Calculated properties

monoclinic Ge$_{4}$Se$_{7}$F$_{2}$ [C2] was studied in r2SCAN+rVV10, where its bulk modulus equals 18 GPa.